hafnon (hafnium silicate), N dopant on an O site neighboring an Al dopant on a Si site, charge +3, spin 1/2, about C1 symmetry, nucleus: O with 1 N at 1.16 Å and 2 Hf at 2.41 to 2.64 Å, 1.16 Å from the atom with the most spin; r2SCAN on HSE06 geometries (remark: in a test radical the isotropic part was over 25% off the all-electron value); isotropic hyperfine parameter a for ¹⁷O: -20.1 MHz; axial component of the ¹⁷O hyperfine tensor, (A∥ − A_iso)/2: -43.6 MHz
α-alumina in R3̄c, Zr dopant on an Al site neighboring a Mg dopant on an Al site, charge +1, spin 1/2, about C1 symmetry, nucleus: O with 3 Al at 1.84 to 2.02 Å and 1 Mg at 2.37 Å, with the most spin; HSE06; isotropic hyperfine parameter a for ¹⁷O: -50.3 MHz; axial component of the ¹⁷O hyperfine tensor, (A∥ − A_iso)/2: -96.6 MHz; ¹⁷O quadrupole coupling constant: -10.3 MHz; quadrupolar asymmetry parameter ηQ: 0.31; integrated spin magnetization in the atom's Voronoi volume: 0.609 electrons; s-orbital spin population in the atom's PAW sphere: 0.011 electrons